First-principles data

formula; system; theory; remark; result
2H-stacked MoTe2 (P63/mmc) in which phosphorus substitutes for 1.56% of the tellurium atoms (impurity density 4.1×10²⁰ cm⁻³); bulk layered crystal, periodic array of neutral dopants, at the undoped r2SCAN+rVV10 lattice, no spin-orbit coupling; LAK on r2SCAN+rVV10 geometries; not checked against measurements; "CBM energy of the doped crystal relative to the pristine CBM, after alignment at the host cores 0.026 eV; Bloch character retained by the conduction band edge 97 %; P character of the CBM 0.3 %; exchange splitting of the conduction band minimum (minority minus majority spin) 0.017 eV"
2H-stacked WSe2 (P63/mmc) in which tin substitutes for 4.17% of the tungsten atoms (impurity density 6.7×10²⁰ cm⁻³); bulk layered crystal, periodic array of neutral dopants, at the undoped r2SCAN+rVV10 lattice, site symmetry -6m2, no spin-orbit coupling; LAK on r2SCAN+rVV10 geometries; "not checked against measurements; another form is close in energy, and other methods may prefer it"; "CBM energy of the doped crystal relative to the pristine CBM, after alignment at the host cores 0.019 eV; Bloch character retained by the conduction band edge 86 %; Sn character of the CBM 2.6 %; exchange splitting of the conduction band minimum (minority minus majority spin) 0.097 eV"
Cd-doped Si3Ge (P-4m2, 2.08% of Si sites substituted, 7.5×10²⁰ cm⁻³); ordered alloy, periodic array of neutral dopants, site beside 2 Si and 2 Ge, at the undoped r2SCAN lattice, site symmetry mm2, no spin-orbit coupling; r²SCAN; "not checked against measurements; another form is close in energy, and other methods may prefer it; its carriers are neither clearly free nor bound"; "CBM energy of the doped crystal relative to the pristine CBM, after alignment at the host cores 0.065 eV; Bloch character retained by the conduction band edge 95 %; Cd character of the CBM 1.1 %"
Cd-doped BP (F-43m, 6.7×10²⁰ cm⁻³, 1.56% of B sites substituted); periodic array of neutral dopants, at the undoped r2SCAN lattice, no spin-orbit coupling; TASK on r2SCAN geometries; "not checked against measurements; its carriers are neither clearly free nor bound"; "CBM energy of the doped crystal relative to the pristine CBM, after alignment at the host cores 0.040 eV; Bloch character retained by the conduction band edge 96 %; Cd character of the CBM 1.1 %"
gallium-doped diamond (Fd-3m, 0.781% of C sites substituted, 1.4×10²¹ cm⁻³); periodic array of neutral dopants, at the undoped r2SCAN lattice, no spin-orbit coupling; TASK on r2SCAN geometries; "not checked against measurements; its carriers are neither clearly free nor bound"; "CBM energy of the doped crystal relative to the pristine CBM, after alignment at the host cores 0.051 eV; Bloch character retained by the conduction band edge 96 %; Ga character of the CBM 1.2 %; exchange splitting of the conduction band minimum (minority minus majority spin) 0.004 eV"
SiGe (F-43m) with Cd on 6.25% of the Si sites (1.5×10²¹ cm⁻³); ordered alloy, periodic array of neutral dopants, at the undoped r2SCAN lattice, no spin-orbit coupling; LAK on r2SCAN geometries; "not checked against measurements; its carriers are neither clearly free nor bound"; "CBM energy of the doped crystal relative to the pristine CBM, after alignment at the host cores 0.157 eV; Bloch character retained by the conduction band edge 94 %; Cd character of the CBM 2.2 %"
Ti_Zn-doped Zn2SnO4 (P4122) at 12.5% site fraction, 3.1×10²¹ Ti/cm³; periodic array of neutral dopants, site beside 6 O, at the undoped r2SCAN lattice, no spin-orbit coupling; HSE06 on r2SCAN geometries; not checked against measurements; "CBM energy of the doped crystal relative to the pristine CBM, after alignment at the host cores -0.265 eV; Bloch character retained by the conduction band edge 95 %; Ti character of the CBM 2.3 %"
Zn2SnO4 (P4122) with Mo on 12.5% of the Zn sites (3.1×10²¹ cm⁻³); periodic array of neutral dopants, site beside 6 O, at the undoped r2SCAN lattice, no spin-orbit coupling; TASK on r2SCAN geometries; not checked against measurements; "CBM energy of the doped crystal relative to the pristine CBM, after alignment at the host cores -0.134 eV; Bloch character retained by the conduction band edge 97 %; Mo character of the CBM 2.0 %; exchange splitting of the conduction band minimum (minority minus majority spin) 0.094 eV"